DFT results

r2SCAN+rVV10 predicts that the band of the rock of CH3 bonded to Si (the highest in wavenumber of 3 such; 3 modes per cell) at the reacting site before the step O-SiMe3* + SiH2Cl2 → O-SiH2Cl* + SiMe3Cl (earlier: SiMe3(NMe2) binds at O-H and loses NMe2 as HNMe2) on α-cristobalite SiO<sub>2</sub>(101) surface with 4.9 single silanol groups per nm² (cell area 1.6 nm²) (remark: such values missed their lab check in r2SCAN+rVV10) has a harmonic vibrational frequency (intensity-weighted average) of 858 cm^-1 and a harmonic frequency with H replaced by D of 751 cm^-1.